{"compound": "monoclinic WTi3Si3Ge", "space_group": "Pm", "system": "+2.4% equibiaxial strain in (001)", "method": "r2SCAN+rVV10", "density of states within about 0.2 eV of the Fermi level [states/eV per atom]": 0.569}
{"compound": "tetragonal MoFeGa", "space_group": "I4mm", "system": "+3.6% strain applied along the [001] axis", "method": "PBEsol", "remark": "doubtful", "density of states within about 0.2 eV of the Fermi level [states/eV per atom]": 0.741, "mean Fermi velocity [10⁵ m/s]": 2.987, "energy relative to the unstrained cell [meV/atom]": 5.286, "uniaxial stress, positive in tension [GPa]": 3.845}
{"compound": "NiAs-type MoN", "space_group": "P6_3/mmc", "system": "uniaxially strained by +2.4% along [0001], zero transverse strain", "method": "PBE", "density of states within about 0.2 eV of the Fermi level [states/eV per atom]": 0.515, "mean Fermi velocity [10⁵ m/s]": 6.495, "energy relative to the unstrained cell [meV/atom]": 12.43, "uniaxial stress, positive in tension [GPa]": 16.66}
{"compound": "cubic PtNiSi", "space_group": "F-43m", "system": "under 2.5 GPa pressure", "method": "PBEsol", "density of states within about 0.2 eV of the Fermi level [states/eV per atom]": 0.587, "mean Fermi velocity [10⁵ m/s]": 6.844}
{"compound": "trigonal Ge2SbAuTe5", "space_group": "P3m1", "method": "PBEsol", "density of states within about 0.2 eV of the Fermi level [states/eV per atom]": 0.610}
{"compound": "hexagonal Hg3Ga", "space_group": "P6_3/mmc", "method": "r2SCAN", "density of states within about 0.2 eV of the Fermi level [states/eV per atom]": 0.338}
{"compound": "cubic NdVO3", "space_group": "Pm-3m", "system": "under 4.5 GPa pressure", "method": "r2SCAN+rVV10", "density of states within about 0.2 eV of the Fermi level [states/eV per atom]": 1.401, "spin polarisation near the Fermi level [%]": 99.00, "largest spin moment on one atom [μB]": 3.086}
{"compound": "cubic ScTe", "space_group": "Fm-3m", "method": "PBE", "density of states within about 0.2 eV of the Fermi level [states/eV per atom]": 0.724, "mean Fermi velocity [10⁵ m/s]": 5.757}
{"compound": "tetragonal ordered LiFeP0.5As0.5", "space_group": "P4mm", "method": "TPSS", "density of states within about 0.2 eV of the Fermi level [states/eV per atom]": 0.560}
{"compound": "ScCd3C", "space_group": "Pm-3m", "system": "on the lattice of ScAg3C", "method": "LDA", "remark": "doubtful", "density of states within about 0.2 eV of the Fermi level [states/eV per atom]": 0.368, "elastic constant C11 [GPa]": 278.3}
{"compound": "δ′-NbN", "system": "initial structure: P63/mmc, variant 2", "method": "PBE", "density of states within about 0.2 eV of the Fermi level [states/eV per atom]": 0.204, "mean Fermi velocity [10⁵ m/s]": 4.530, "energy relative to the P63/mmc (form 1) structure [meV/atom]": -171.4}
{"compound": "rock-salt ZrN", "space_group": "Fm-3m", "system": "+3% biaxial strain in (001), no Poisson relaxation", "method": "r2SCAN", "density of states within about 0.2 eV of the Fermi level [states/eV per atom]": 0.347, "mean Fermi velocity [10⁵ m/s]": 9.767, "energy relative to the unstrained cell [meV/atom]": 40.77, "mean in-plane stress, positive in tension [GPa]": 16.63}
{"compound": "cubic La3GaBr3", "space_group": "Pm-3m", "method": "PBEsol", "density of states within about 0.2 eV of the Fermi level [states/eV per atom]": 0.237}
{"compound": "monoclinic Nb2W5", "space_group": "C2/m", "method": "PBEsol", "density of states within about 0.2 eV of the Fermi level [states/eV per atom]": 0.423}
{"compound": "rock-salt SnSb", "space_group": "Fm-3m", "system": "uniaxially strained by +2% along [111], zero transverse strain", "method": "r2SCAN", "remark": "doubtful: the k-mesh, or the interpolation on it, may be too coarse", "density of states within about 0.2 eV of the Fermi level [states/eV per atom]": 0.414, "mean Fermi velocity [10⁵ m/s]": 13.96}
{"compound": "hexagonal BiVS4", "space_group": "P-6m2", "system": "+2.4% strain applied along the [1-100] axis", "method": "PBE+D3(BJ)", "density of states within about 0.2 eV of the Fermi level [states/eV per atom]": 0.760, "spin polarisation near the Fermi level [%]": -18.02, "largest spin moment on one atom [μB]": 0.761, "energy relative to the unstrained cell [meV/atom]": 2.925, "uniaxial stress, positive in tension [GPa]": 1.861}